Calculations on BeCdSeTe (Cc) with HISS (remark: doubtful: it includes the strain energy of another functional's geometry) yield a ΔH_mix relative to Be2SeTe (I-42d) and Cd2SeTe (I-42d) of 27.80 meV atom⁻¹.

Calculations on Nb3CoAl3Ga2 (P-62m) with MACE-MPA-0 (machine-learned potential) yield a formation energy from the elements of -0.4 eV atom⁻¹.

Calculations on MgZnCd2S3Se (Cm) with BEEF-vdW yield a conduction-band effective mass of 0.16 m0.

With r2SCAN, we obtain for Ti2Pt2GeSi (R3m) (biaxially strained by -2% in the (0001) plane) an average volume per atom of 17 Å³/atom.